[PBEsol] Al-Cu compound Al2Cu [P2/m], (001) surface plane, 6.6 Å film: N(E) within ~0.2 eV of EF = 0.503 states/eV per atom
[PBE] AsCd2Cl(11-20) surface [P3m1], 8.9 Å film (remark: doubtful: it includes the strain energy of another functional's geometry): surface energy γ = 0.11 J m⁻²